First-principles data

optB88-vdW predicts that MgHg$_{3}$ZnTe$_{5}$ (Imm2) (remark: doubtful: the gap is so narrow that the bands may be inverted) has an average electron effective mass of 0.03 m_0.
DFT-PBEsol predicts that Pb3ZrHfSnO9 (Pm) (remark: doubtful) has an average electron effective mass of 0.36 m_0.